DFT results

r2SCAN+rVV10 run on Nb(110) with 7.3 F/nm² on the terrace, etch step *NbOF + *F → NbOF2(g) (the Nb is an adatom, and takes F from the terrace), 1.23 nm² supercell (remark: not checked against measurements) finished: activation energy Ea = 0.89 eV, reverse reaction barrier with the products still adsorbed = 0.35 eV